Calculated properties

Cd₆S₄TeSe (C2, #5) by r2SCAN (remark: doubtful: the cell and its end members may not have kept one structure) => energy of mixing from Cd3S2Se and Cd3S2Te in the C2/c structure 3.682 meV/atom
Cu₂CoTi₃S₈ (R3̄m, #166), bromine replacing sulfur (BrS) (next to 1 Cu and 3 Ti), 1/16 substitution by r2SCAN (remark: doubtful) => spin polarisation near the Fermi level -17.88 %, net spin moment of the cell 1.43 μB
SrInClBr₂ (P2₁/m, #11), neutral indium on the bromine site (InBr) (4-fold site), 30-atom supercell, elemental reference states by PBEsol (remark: doubtful: the cell, or its vacuum, may be too small for this result) => defect formation energy 3.36 eV
InSn₂, (001)-oriented slab, ~7 Å thick, outermost Sn replaced by Sb by r2SCAN => calculated band gap 0.00 eV
Mn₆Ge₂P (P6̄2m, #189), (101̄0) surface, 21.9 Å thick by r2SCAN+rVV10 => density of states within about 0.2 eV of the Fermi level 0.312 states/eV per atom, spin polarisation near the Fermi level -23.53 %, largest spin moment on one atom 3.747 μB
CdZn5S4Te2 (P3m1), As substituting for S (site 4 of 4), 1 in 16 by LDA (remark: doubtful: it includes the strain energy of another functional's geometry) => substitution energy 2.17 eV
Ca2MgRh3 (P63/mmc), (10-10) surface, 14.2 Å film by r2SCAN => density of states within about 0.2 eV of the Fermi level 0.769 states/eV per atom
Sc₆SbAs₃S₂ (P1̄, #2), neutral arsenic on the scandium site (AsSc) (next to 3 As and 3 S), 36-atom supercell, elemental reference states by PBEsol => defect formation energy 4.02 eV
Rh₃Al₄ (R3̄m, #166), (0001) surface, 13.4 Å thick by r2SCAN => calculated band gap 0.00 eV
Al₂SiSe (I4̄2d, #122), (110) surface, 6.0 Å thick by MS-PBEl (remark: doubtful: it includes the strain energy of another functional's geometry) => surface energy 0.76 J/m²
Ba2YTaO6 (I4/m), (100) surface, 11.8 Å film by PBEsol => ionization potential 5.62 eV
Cd₄HgZn₃Se₈ (Cm, #8), neutral cadmium vacancy (VCd) (site 4 of 4), 32-atom supercell, elemental reference states by LDA (remark: doubtful: it includes the strain energy of another functional's geometry) => defect formation energy 3.22 eV
cubic Y₂O₃, tungsten replacing yttrium (WY) (site 2 of 2), 1/16 substitution by TM (remark: doubtful: differences from other cells or methods may come from unequal k-meshes, smearings or other settings) => largest spin moment on one atom 1.993 μB
RhIn2 (Fm-3m), (311) surface, 11.4 Å film by optB88-vdW (remark: doubtful) => density of states within about 0.2 eV of the Fermi level 0.568 states/eV per atom
N2S3Cl2, sheet by PBEsol => calculated widest gap near the Fermi level 1.557 eV, calculated gap between filled and empty levels 1.557 eV
Zr₂Ti₅NiSi₈ (Pm, #6), neutral titanium on the silicon site (TiSi) (site 8 of 8), 32-atom supercell, elemental reference states by PBEsol => defect formation energy 2.64 eV
AgCu8 (R-3), (10-11) surface, 11.3 Å film by SG4 (remark: doubtful: it includes the strain energy of another functional's geometry) => surface energy 1.92 J/m²
AgCrO₃F (C2/m, #12), isolated sheet, 2 ML by rVV10 => electron affinity 6.21 eV
BaPt2As2 (I4/mmm), (100) surface, 6.7 Å film by MACE-MPA-0 (machine-learned potential) => surface energy 0.65 J/m²
Ti5Si2Bi (Fmmm) by HSE06 => density of states within about 0.4 eV of the Fermi level 0.691 states/eV per atom
Y₃Fe₂B₂N₃ (I4/mmm, #139) by vdW-DF2 => net moment 0.22 μB per atom
CaNiPN (P4/nmm, #129), (100) surface, 7.2 Å thick by HSE06 (remark: doubtful: it includes the strain energy of another functional's geometry) => surface energy 1.27 J/m²
Ti3In3Al2, (10-10) film, about 13 Å thick (on the ordered crystal's own axes), with Ga for the outermost Al by HSE06 => calculated band gap 0.00 eV
MgTiAuAg (F4̄3m, #216), copper replacing silver (CuAg), 1/8 substitution by SevenNet-0 (machine-learned potential) => substitution energy -0.11 eV
SrSeO3 (P21/m), (100) surface, 8.4 Å film by HSE12 => electron affinity 0.71 eV
Ba₂SeH₂ (P3̄m1, #164), (101̄1) surface, 17.3 Å thick by HSE06 => ionization potential 3.39 eV
Pd5Ag7 (C2/m), (100) surface, 12.9 Å film by WC (remark: doubtful: it includes the strain energy of another functional's geometry) => surface energy 1.46 J/m²
As₂SSe₂ (C2/m, #12), tellurium replacing selenium (TeSe) (3-fold site), 1/12 substitution by r2SCAN+D3(BJ) => substitution energy 0.35 eV
MgScS2 (R-3m), neutral Mg vacancy, 28-atom cell by r2SCAN => density of states within about 0.4 eV of the Fermi level 0.383 states/eV per atom
Ca3Mg4 (P63/m), (0001) surface, 8.2 Å film by r2SCAN+D3(BJ) => surface energy 0.67 J/m²
TaW₇ (Pm3̄, #200) by PBEsol (remark: doubtful) => density of states within about 0.4 eV of the Fermi level 0.489 states/eV per atom
Ba₃SbO₆ (R3̄, #148), neutral oxygen interstitial (Oᵢ), 30-atom supercell by HSE06 => density of states within about 0.4 eV of the Fermi level 0.410 states/eV per atom